Computed values

| Crystal | Space group | System | Functional | Remark | Result |
|---|---|---|---|---|---|
| amorphous In-Ga-Zn oxide (In:Ga:Zn = 1:3:6) | - | Zn atom (with a share of the trapped electrons; neighbours O at 1.98, 2.09 and 2.12 Å; nearest metal Zn at 2.55 Å; 1.58 Å from the defect) at an O vacancy (charge 0; the missing O was bonded to 1 In, 1 Ga and 2 Zn; nearest metals Zn at 1.6 Å, Zn at 1.7 Å, In at 2.2 Å, Ga at 2.4 Å and Zn at 2.8 Å) | LAK ΔSCF on r2SCAN geometries | not checked against measurements; a learned potential made the glass | Zn 2p core-level binding energy shift relative to the Zn average in the defect-free film -0.05 eV |
| amorphous ternary oxide containing indium and zinc in a mole ratio of 1 to 1 | - | Zn atom (neighbours O at 2.01, 2.01 and 2.04 Å; H at 1.68 Å; nearest metal Zn at 2.79 Å; 1.68 Å from the defect) at an O vacancy holding one H (charge +1; as H on metal; the missing O was bonded to 2 In and 2 Zn; nearest metals Zn at 1.9 Å, In at 2.1 Å, Zn at 2.6 Å, In at 3.0 Å and In at 3.6 Å) | LAK ΔSCF on r2SCAN geometries | not checked against measurements; a learned potential made the glass; without the cell's charged background, about 0.2 eV higher per unit of positive charge | Zn 2p core-level binding energy shift relative to the Zn average in the defect-free film 0.19 eV |
| zinc-blende ZnSe | F-43m | Se on Zn's site, charge +2, atom: Zn with 4 Se at 2.43 to 2.55 Å, 4.1 Å from the defect | PBEsol ΔSCF on r2SCAN geometries | such values missed their lab check, which had only other elements | Zn 2p core-level shift relative to the perfect crystal 0.67 eV |
| low-density a-InGaZnO4 (ρ = 5.24 g/cm³) | - | Zn atom (neighbours O at 1.94, 1.95, 2.08 and 2.08 Å; nearest metal Zn at 3.09 Å; 2.57 Å from the defect) at interstitial H (charge +1; as a hydroxyl; nearest metals Zn at 2.5 Å, Zn at 2.6 Å, Ga at 3.3 Å, Zn at 3.4 Å and In at 3.4 Å) | LAK ΔSCF on r2SCAN geometries | not checked against measurements; a learned potential made the glass; includes a lasting rearrangement of the glass; without the cell's charged background, about 0.2 eV higher per unit of positive charge | Zn 2p core-level binding energy shift relative to the Zn average in the defect-free film 0.19 eV |
| amorphous ternary oxide containing gallium and zinc in a mole ratio of 1 to 2 | - | Zn atom (with a share of the trapped electrons; neighbours O at 1.88 and 1.99 Å; nearest metal Zn at 2.40 Å; 1.77 Å from the defect) at an O vacancy holding one H (charge -1; as H on metal; the missing O was bonded to 1 Ga and 3 Zn; nearest metals Zn at 1.8 Å, Zn at 1.9 Å, Zn at 1.9 Å, Ga at 2.3 Å and Zn at 3.2 Å) | r2SCAN ΔSCF | not checked against measurements; a learned potential made the glass; metals trap two of the electrons, and in HSE06 such forms are almost never as stable as charge +1; without the cell's charged background, about 0.2 eV higher per unit of positive charge | Zn 2p core-level binding energy shift relative to the Zn average in the defect-free film -0.06 eV |
| amorphous Ga-Zn oxide (Ga:Zn = 1:5) | - | Zn atom (with a share of the trapped electrons; neighbours O at 1.99, 2.15 and 2.16 Å; nearest metal Zn at 2.76 Å; 1.79 Å from the defect) at an O vacancy (charge 0; the missing O was bonded to 4 Zn; nearest metals Zn at 1.5 Å, Zn at 1.8 Å, Zn at 1.9 Å, Zn at 2.5 Å and Zn at 3.3 Å) | r2SCAN ΔSCF | not checked against measurements; a learned potential made the glass | Zn 2p core-level binding energy shift relative to the Zn average in the defect-free film 0.49 eV |
| amorphous In-Ga-Zn oxide (In:Ga:Zn = 1:1:2) | - | Zn atom (neighbours O at 1.86, 1.98 and 2.02 Å; H at 1.63 Å; nearest metal Ga at 2.90 Å; 1.63 Å from the defect) at interstitial H (charge -1; as H on metal; nearest metals Zn at 1.6 Å, In at 1.9 Å, Ga at 2.5 Å, Ga at 3.0 Å and Ga at 3.4 Å) | LAK ΔSCF on r2SCAN geometries | not checked against measurements; a learned potential made the glass; usually not the lowest form at this charge; includes a lasting rearrangement of the glass; without the cell's charged background, about 0.2 eV higher per unit of positive charge | Zn 2p core-level binding energy shift relative to the Zn average in the defect-free film -0.23 eV |
| amorphous In-Ga-Zn oxide (In:Ga:Zn = 5:1:3) | - | Zn atom (neighbours O at 1.92, 1.95 and 1.98 Å; H at 1.77 Å; nearest metal In at 2.98 Å; 1.76 Å from the defect) at an O vacancy holding one H (charge -1; as H on metal; the missing O was bonded to 4 In; nearest metals In at 1.7 Å, In at 1.8 Å, In at 2.2 Å, In at 2.4 Å and Zn at 3.2 Å) | r2SCAN ΔSCF | not checked against measurements; a learned potential made the glass; it may ionize in a larger cell; metals trap two of the electrons, and in HSE06 such forms are almost never as stable as charge +1; without the cell's charged background, about 0.2 eV higher per unit of positive charge | Zn 2p core-level binding energy shift relative to the Zn average in the defect-free film -0.18 eV |
| amorphous ternary oxide containing indium and zinc in a mole ratio of 1 to 2 | - | Zn atom (neighbours O at 2.06, 2.08, 2.10 and 2.12 Å; H at 1.72 Å; nearest metal Zn at 2.93 Å; 1.72 Å from the defect) at an O vacancy with one H 2.9 Å away (charge -1; as H on metal; the missing O was bonded to 4 Zn; the metals nearest to the vacant site are Zn at 1.5 Å, Zn at 1.6 Å, Zn at 1.8 Å, Zn at 2.3 Å and Zn at 3.2 Å) | HSE06 ΔSCF on r2SCAN geometries | not checked against measurements; a learned potential made the glass; it may ionize in a larger cell; metals trap two of the electrons, and in HSE06 such forms are almost never as stable as charge +1; without the cell's charged background, about 0.2 eV higher per unit of positive charge | Zn 2p core-level binding energy shift relative to the Zn average in the defect-free film -0.37 eV |
| amorphous In-Ga-Zn oxide (In:Ga:Zn = 2:1:3) | - | Zn atom (neighbours O at 1.99, 2.05 and 2.06 Å; H at 1.60 Å; nearest metal Zn at 2.70 Å; 1.6 Å from the defect) at an O vacancy holding two H (charge 0; as two H on metals; the missing O was bonded to 2 In and 2 Zn; nearest metals In at 2.2 Å, In at 2.2 Å, Zn at 2.4 Å, Zn at 3.1 Å and Zn at 3.1 Å) | HSE06 ΔSCF on r2SCAN geometries | not checked against measurements; a learned potential made the glass | Zn 2p core-level binding energy shift relative to the Zn average in the defect-free film 0.24 eV |
| amorphous ternary oxide containing indium and zinc in a mole ratio of 1 to 3 | - | Zn atom (neighbours O at 1.92, 1.93, 1.98 and 2.08 Å; nearest metal In at 2.90 Å; 2.21 Å from the defect) at an O vacancy (charge +2; the missing O was bonded to 1 In and 2 Zn; nearest metals Zn at 2.2 Å, In at 2.2 Å, Zn at 2.2 Å, Zn at 2.5 Å and Zn at 2.8 Å) | HSE06 ΔSCF on r2SCAN geometries | not checked against measurements; a learned potential made the glass; without the cell's charged background, about 0.2 eV higher per unit of positive charge | Zn 2p core-level binding energy shift relative to the Zn average in the defect-free film 0.11 eV |
| amorphous ternary oxide containing indium and zinc in a mole ratio of 1 to 5 | - | Zn atom (with a share of the trapped electrons; neighbours O at 1.97, 1.98 and 2.09 Å; nearest metal Zn at 2.59 Å; 1.48 Å from the defect) at an O vacancy with one H 2.3 Å away (charge -1; as H on metal; the missing O was bonded to 1 In and 4 Zn; the metals nearest to the vacant site are Zn at 1.5 Å, Zn at 1.7 Å, Zn at 2.0 Å, Zn at 2.4 Å and In at 2.4 Å) | LAK ΔSCF on r2SCAN geometries | not checked against measurements; a learned potential made the glass; it may ionize in a larger cell; metals trap two of the electrons, and in HSE06 such forms are almost never as stable as charge +1; without the cell's charged background, about 0.2 eV higher per unit of positive charge | Zn 2p core-level binding energy shift relative to the Zn average in the defect-free film 0.17 eV |
| amorphous Al2O3 on amorphous In3GaZn2O8 | - | Zn atom (bonded to 4 O at 1.91 to 2.00 Å; 2.4 Å from the defect's centre; 6.6 Å into the amorphous In3GaZn2O8 from the interface) at interstitial H (charge +1; 6.8 Å into the amorphous In3GaZn2O8 from the interface) in a stack | PBEsol ΔSCF on HSE06 geometries | atoms' shifts narrowly missed their lab check; one small model of the interface | Zn 2p binding energy shift with respect to the same atom without the defect 0.71 eV; Zn 2p initial-state shift referenced to the same atom without the defect 0.67 eV; Zn 2p ΔBE, final-state part (with defect minus without, same atom) 0.04 eV |
| amorphous ternary oxide containing indium and zinc in a mole ratio of 2 to 1 | - | Zn atom (neighbours O at 1.88, 1.91 and 2.01 Å; H at 1.93 Å; nearest metal In at 3.14 Å; 1.93 Å from the defect) at an O vacancy holding one H (charge +1; as H on metal; the missing O was bonded to 3 In and 1 Zn; nearest metals Zn at 2.0 Å, In at 2.1 Å, In at 2.2 Å, In at 2.8 Å and In at 3.5 Å) | LAK ΔSCF on r2SCAN geometries | not checked against measurements; a learned potential made the glass; without the cell's charged background, about 0.2 eV higher per unit of positive charge | Zn 2p core-level binding energy shift relative to the Zn average in the defect-free film 0.31 eV |
| amorphous ternary oxide containing gallium and zinc in a mole ratio of 1 to 1 | - | Zn atom (with a share of the trapped electrons; neighbours O at 2.00, 2.08 and 2.24 Å; nearest metal Zn at 2.42 Å; 2.84 Å from the defect) at an O vacancy holding one H (charge -1; as H on metal; the missing O was bonded to 1 Ga and 2 Zn; nearest metals Ga at 1.7 Å, Zn at 2.0 Å, Zn at 2.3 Å, Zn at 2.8 Å and Ga at 3.6 Å) | LAK ΔSCF on r2SCAN geometries | not checked against measurements; a learned potential made the glass; it may ionize in a larger cell; metals trap two of the electrons; without the cell's charged background, about 0.2 eV higher per unit of positive charge | Zn 2p core-level binding energy shift relative to the Zn average in the defect-free film -0.21 eV |
| amorphous mixed oxide of indium, gallium and zinc in the atomic proportions 1:2:1 | - | Zn atom (with a share of the trapped electrons; neighbours O at 1.97, 2.05 and 2.08 Å; nearest metal Ga at 2.48 Å; 2.02 Å from the defect) at an O vacancy (charge 0; the missing O was bonded to 2 Ga and 2 Zn; nearest metals Ga at 1.3 Å, Zn at 1.8 Å, Zn at 2.0 Å, Ga at 2.4 Å and Ga at 3.2 Å) | r2SCAN ΔSCF | not checked against measurements; a learned potential made the glass; includes a lasting rearrangement of the glass | Zn 2p core-level binding energy shift relative to the Zn average in the defect-free film 0.36 eV |
| amorphous mixed oxide of indium, gallium and zinc in the atomic proportions 1:4:1 | - | Zn atom (neighbours O at 1.92, 1.92, 1.97 and 1.99 Å; nearest metal Ga at 3.10 Å; 3.15 Å from the defect) at interstitial H (charge +1; as a hydroxyl; nearest metals Ga at 2.3 Å, In at 2.8 Å, Ga at 3.0 Å, Zn at 3.1 Å and Ga at 3.2 Å) | r2SCAN ΔSCF | not checked against measurements; a learned potential made the glass; includes a lasting rearrangement of the glass; without the cell's charged background, about 0.2 eV higher per unit of positive charge | Zn 2p core-level binding energy shift relative to the Zn average in the defect-free film -0.27 eV |
| amorphous Ga-Zn oxide (Ga:Zn = 2:1) | - | Zn atom (neighbours O at 1.89, 1.96, 1.96 and 1.99 Å; nearest metal Ga at 2.83 Å), defect-free, quenched sample 6 | r2SCAN ΔSCF | not checked against measurements; a learned potential made the glass | Zn 2p core-level binding energy shift relative to the Zn average in the defect-free film -0.13 eV |
| zincblende zinc sulfide | - | Zn vacancy defect neighboring a S vacancy defect, charge 0, atom: Zn with 3 S at 2.24 to 2.27 Å, 2.9 Å from the defect | HSE06 ΔSCF on r2SCAN geometries | such values missed their lab check, which had only other elements | Zn 2p core-level shift relative to the perfect crystal 0.80 eV |
| aluminum nitride (AlN) | - | Zn at the Al position neighboring Hf at the Al position, charge 0, atom: Zn with 4 N at 2.01 to 2.06 Å, part of the defect | HSE06 ΔSCF on r2SCAN geometries | such values missed their lab check, which had only other elements | Zn 2p binding energy minus that of zinc substituting for aluminum in charge state -1 0.63 eV |
| amorphous In-Ga-Zn oxide (In:Ga:Zn = 3:2:1) | - | Zn atom (neighbours O at 1.92, 1.93, 2.02 and 2.03 Å; nearest metal Zn at 2.74 Å; 2.27 Å from the defect) at interstitial H (charge +1; as a hydroxyl; nearest metals Zn at 2.3 Å, In at 2.4 Å, In at 2.6 Å, In at 2.7 Å and In at 3.5 Å) | LAK ΔSCF on r2SCAN geometries | not checked against measurements; a learned potential made the glass; without the cell's charged background, about 0.2 eV higher per unit of positive charge | Zn 2p core-level binding energy shift relative to the Zn average in the defect-free film 0.15 eV |
| amorphous mixed oxide of indium, gallium and zinc in the atomic proportions 3:1:1 | - | Zn atom (with a share of the trapped electrons; neighbours O at 2.07, 2.14, 2.19 and 2.27 Å; nearest metal Zn at 2.73 Å; 1.46 Å from the defect) at an O vacancy (charge 0; the missing O was bonded to 2 In and 2 Zn; nearest metals Zn at 1.4 Å, Zn at 1.5 Å, In at 2.4 Å, In at 2.6 Å and Zn at 3.6 Å) | LAK ΔSCF on r2SCAN geometries | not checked against measurements; a learned potential made the glass | Zn 2p core-level binding energy shift relative to the Zn average in the defect-free film 0.41 eV |
| all-amorphous SiO2-on-InGaZnO4 stack | - | Zn atom (bonded to 4 O at 1.88 to 2.08 Å; 2.0 Å from the defect's centre; 1.1 Å into the amorphous InGaZnO4 from the interface) at an O vacancy (charge +2; 2.2 Å into the amorphous InGaZnO4 from the interface) in a stack | HSE06 ΔSCF | atoms' shifts narrowly missed their lab check; one small model of the interface; includes a wider rearrangement of the stack; an unsure alignment; the defect has rebonded away from its first site | Zn 2p core-level shift with respect to the mean binding energy in the interior of a-InGaZnO4 without the defect 0.02 eV |
| amorphous In-Zn oxide (In:Zn = 5:1) | - | Zn atom (neighbours O at 1.96, 2.03, 2.12 and 2.34 Å; H at 1.72 Å; nearest metal Zn at 2.85 Å; 1.72 Å from the defect) at an O vacancy holding two H (charge 0; as two H on metals; the missing O was bonded to 2 In and 1 Zn; nearest metals Zn at 1.9 Å, In at 2.2 Å, In at 2.4 Å, Zn at 3.2 Å and In at 3.4 Å) | LAK ΔSCF on r2SCAN geometries | not checked against measurements; a learned potential made the glass; the structure isn't a minimum in HSE06 | Zn 2p core-level binding energy shift relative to the Zn average in the defect-free film 0.54 eV |
| all-amorphous HfO2-on-In3GaZn2O8 stack | - | Zn atom (bonded to 3 O at 1.85 to 1.94 Å; 2.1 Å from the defect's centre; 1.5 Å into the amorphous In3GaZn2O8 from the interface) at an O vacancy (charge +2; 0.5 Å into the amorphous In3GaZn2O8 from the interface) in a stack | r2SCAN ΔSCF on HSE06 geometries | atoms' shifts narrowly missed their lab check; one small model of the interface; includes a wider rearrangement of the stack | Zn 2p binding energy shift with respect to the same atom without the defect 1.45 eV |
| amorphous Al2O3 on amorphous InGaZn4O7 | - | Zn atom (bonded to 1 N at 1.90 Å and 3 O at 1.96 to 2.18 Å; bonded to the added N; 0.1 Å into the amorphous Al2O3 from the interface) at an O vacancy with 2 N in place of 2 O beside it (charge 0; 0.7 Å into the amorphous Al2O3 from the interface) in a stack | HSE06 ΔSCF | atoms' shifts narrowly missed their lab check; one small model of the interface; includes a wider rearrangement of the stack; atoms move off their sites | Zn 2p binding energy shift with respect to the same atom without the defect 0.18 eV |
| all-amorphous Al2O3-on-InGaZnO4 stack | - | Zn atom (bonded to 4 O at 1.92 to 2.08 Å; 3.3 Å from the defect's centre; 1.7 Å into the amorphous InGaZnO4 from the interface) at an O vacancy with added 2 H (charge +4; 1.9 Å into the amorphous InGaZnO4 from the interface) in a stack | PBEsol ΔSCF on HSE06 geometries | atoms' shifts narrowly missed their lab check; one small model of the interface; includes a wider rearrangement of the stack; atoms move off their sites; the passivant doesn't stay bonded at the defect | Zn 2p core-level shift with respect to the mean binding energy in the interior of a-InGaZnO4 without the defect 0.87 eV; initial-state term of the Zn 2p XPS chemical shift, measured from the mean peak position within the amorphous InGaZnO4 layer of the model without the defect 0.71 eV; Zn 2p CLS, screening part (ref. mean line inside defect-free a-InGaZnO4) 0.16 eV |
| bixbyite indium oxide | Ia-3 | Zn at the In position neighboring Ga at the In position, charge -1, on the In site with 6 O at 2.18 Å and the In site with 6 O at 2.13 to 2.23 Å, atom: Zn with 6 O at 2.07 to 2.30 Å, part of the defect | r2SCAN ΔSCF | such values missed their lab check, which had only other elements | Zn 2p binding energy minus that of zinc substituting for indium in charge state -1 0.11 eV; initial-state component of the Zn 2p XPS chemical shift, referenced to zinc substituting for indium in the -1 charge state 0.12 eV; final-state contribution to the Zn 2p core-level shift relative to Zn on the In site in charge state -1 -0.01 eV |
| amorphous mixed oxide of indium, gallium and zinc in the atomic proportions 2:1:2 | - | Zn atom (neighbours O at 1.95, 1.97, 2.03 and 2.07 Å; nearest metal Zn at 2.88 Å; 2.66 Å from the defect) at interstitial H (charge +1; as a hydroxyl; nearest metals In at 2.6 Å, Zn at 2.7 Å, In at 2.7 Å, Ga at 2.7 Å and In at 3.0 Å) | HSE06 ΔSCF on r2SCAN geometries | not checked against measurements; a learned potential made the glass; without the cell's charged background, about 0.2 eV higher per unit of positive charge | Zn 2p core-level binding energy shift relative to the Zn average in the defect-free film 0.64 eV |
| amorphous mixed oxide of indium, gallium and zinc in the atomic proportions 1:3:2 | - | Zn atom (neighbours O at 1.91, 1.93 and 2.02 Å; H at 1.82 Å; nearest metal Zn at 3.00 Å; 1.82 Å from the defect) at interstitial H (charge -1; as H on metal; nearest metals Zn at 1.8 Å, In at 2.0 Å, Zn at 2.0 Å, Ga at 3.1 Å and Zn at 3.6 Å) | HSE06 ΔSCF on r2SCAN geometries | not checked against measurements; a learned potential made the glass; usually not the lowest form at this charge; includes a lasting rearrangement of the glass; without the cell's charged background, about 0.2 eV higher per unit of positive charge | Zn 2p core-level binding energy shift relative to the Zn average in the defect-free film 0.11 eV |
| amorphous mixed oxide of indium, gallium and zinc in the atomic proportions 1:1:4 | - | nearest metal to an H on metal at interstitial H (charge -1) | LAK ΔSCF on r2SCAN geometries | not checked against measurements; a learned potential made the glass; without the cell's charged background, about 0.2 eV higher per unit of positive charge; some sites include a lasting rearrangement of the glass; most sites probably have a lower form | Zn 2p BE shift vs. the defect-free film's Zn mean (average of 17 Zn sites) 0.10 eV; Zn 2p binding energy minus its mean value in the defect-free film (minimum over 17 Zn sites) -0.25 eV; Zn 2p BE shift vs. the defect-free film's Zn mean (highest of 17 sites occupied by Zn) 0.47 eV |
| all-amorphous HfO2-on-InGaZn4O7 stack | - | Zn atom (bonded to 3 O at 1.95 to 2.00 Å; 2.2 Å from the defect's centre; 1.5 Å into the amorphous InGaZn4O7 from the interface) at an O vacancy with added 2 H (charge +4; 0.5 Å into the amorphous InGaZn4O7 from the interface) in a stack | HSE06 ΔSCF | atoms' shifts narrowly missed their lab check; one small model of the interface; includes a wider rearrangement of the stack; an unsure alignment; atoms move off their sites; the passivant doesn't stay bonded at the defect; the defect has rebonded away from its first site | Zn 2p core-level shift with respect to the mean binding energy in the interior of a-InGaZn4O7 without the defect 0.79 eV |